DFT results

β-Si3N4(0001) with 6.0 NH2 and 6.0 NH per nm², etch step (*N)2(*NH)SiCl + HF(g) + H2O(g) → (*N)2SiClF···*NH2 + H2O(g) (HF adding across the Si-N back bond (to *NH), with H2O as the proton's relay), 1.50 nm² cell
functional: rev-vdW-DF2//r2SCAN+rVV10
remark: not checked against measurements; includes a rearrangement after desorption; other bonds change too
energy required to desorb the volatile reaction product: -1.05 eV